{"compound": "monoclinic ZrO2", "space_group": "P21/c", "system": "C on O's site next to Ca on Zr's site, charge -1, spin 1/2, on the O site with 3 Zr at a mean 2.09 Å, about C1 symmetry, nucleus: Zr with 7 O at 2.05 to 2.27 Å, 3.13 Å from the atom with the most spin", "method": "PBEsol on HSE06 geometries", "quadrupole coupling eQVzz/h of ⁹¹Zr [MHz]": -23.3, "net spin on the atom (in its Voronoi cell) [electrons]": 0.015}
{"compound": "HfZrO₄", "space_group": "Pc, no. 7", "system": "Ta–La complex (Ta_Hf–La_Hf), polar orthorhombic phase, Hf and Zr in alternate (001) planes, charge -1, spin 1/2, about C1 symmetry, nucleus: Zr with 7 O at 2.04 to 2.26 Å, 3.45 Å from the atom with the most spin", "method": "HSE06", "remark": "not checked against measurements; the sign means little, as η is near 1", "quadrupole coupling eQVzz/h of ⁹¹Zr [MHz]": 18.8, "field-gradient asymmetry η": 0.92}
{"compound": "zircon-type ZrSiO₄", "system": "vacancy–F complex (V_O–F_O), charge 0, spin 1/2, about Cs symmetry, nucleus: Zr with 7 O at 2.08 to 2.29 Å and 1 F at 2.09 Å, 4.37 Å from the atom with the most spin", "method": "r2SCAN on HSE06 geometries", "remark": "not checked against measurements; this charge is never the stable one", "quadrupole coupling eQVzz/h of ⁹¹Zr [MHz]": -20.7}
{"compound": "2H-AlN", "system": "Zr–Ca complex (Zr_Al–Ca_Al), charge +1, spin 1/2, about C1 symmetry, nucleus: Zr with 4 N at 1.99 to 2.07 Å, part of the defect, 4.73 Å from the atom with the most spin", "method": "PBEsol on HSE06 geometries", "quadrupole coupling eQVzz/h of ⁹¹Zr [MHz]": -25.1, "net spin on the atom (in its Voronoi cell) [electrons]": 0.000}
{"compound": "quartz (SiO₂)", "space_group": "P3₂21, no. 154", "system": "Zr–Zr complex (Zr_Si–Zr_Si), charge -1, spin 1/2, about C1 symmetry, nucleus: Zr with 4 O at 1.93 to 1.97 Å, part of the defect, 3.06 Å from the atom with the most spin", "method": "HSE06", "remark": "not checked against measurements; a lower, rearranged state exists", "quadrupole coupling eQVzz/h of ⁹¹Zr [MHz]": 38.6, "field-gradient asymmetry η": 0.46}